| crystal | symmetry | system | method | remark | surface energy per unit area [J m⁻²] | observed |
|---|---|---|---|---|---|---|
| WMo₆(110) surface | C2/m, No. 12 | 8.7-Å-thick slab | EAM (force field) | - | 2.4 | - |
| body-centered cubic tungsten(110) surface | - | 20.1-Å-thick slab | GGA-PBEsol | - | 3.6 | W (bcc, Im-3m): mean surface energy 2.8 J/m² |
| HfTi₂N₃(110) surface | I4/mmm, No. 139 | 6.5-Å-thick slab | GGA-PBE | - | 1.3 | - |
| TiNb₂MoN₄(11-20) surface | P-6m2, No. 187 | 5.8-Å-thick slab | PET-MAD-S 1.6 (machine-learned potential) | - | 2.7 | - |
| In₂Ga₂PAs₃(010) surface | Cm, No. 8 | 6.2-Å-thick slab | PW91 | doubtful: it includes the strain energy of another functional's geometry | 0.5 | - |
| NbWMo(010) surface | Fmm2, No. 42 | 11.3-Å-thick slab | GGA-PBEsol | - | 3.1 | - |
| ε-Ti2N | P42/mnm | (001) surface, 4.5 Å film | PET-MAD-S 1.6 (machine-learned potential) | - | 3.0 | - |
| 4H-zinc sulfide(11-20) surface | - | 3.8-Å-thick slab | MACE-MPA-0 (machine-learned potential) | - | 0.3 | - |
| disilicon dinitride oxide(010) surface | Cmc2₁, No. 36 | 11.0-Å-thick slab | GGA-PBEsol | - | 2.2 | - |
| SnPbSeTe(100) surface | P4/nmm, No. 129 | 6.6-Å-thick slab | GGA-PBE | doubtful: it includes the strain energy of another functional's geometry | 0.3 | - |
| Pd2AgSn2 | P3m1 | (11-20) surface, 6.7 Å film | r²SCAN | doubtful: it includes the strain energy of another functional's geometry | 0.9 | - |
| AgAl(10-11) surface | R-3m, No. 166 | 5.1-Å-thick slab | PET-OMat-S (machine-learned potential) | - | 0.8 | - |
| L10 CoPt(110) surface | P4/mmm, No. 123 | 5.6-Å-thick slab | GGA-PBEsol | - | 2.6 | - |
| gold(001) surface | Fm-3m, No. 225 | 8.3-Å-thick slab | GGA-PBEsol | - | 1.2 | Au (Fm-3m): mean surface energy 1.41 J/m² (near melting point) |
| NiAs-type nickel bismuthide(10-10) surface | - | 7.2-Å-thick slab | GGA-PBE | - | 0.7 | - |
| Ti₂CN(010) surface | Cmmm, No. 65 | 17.0-Å-thick slab | r²SCAN | - | 1.6 | - |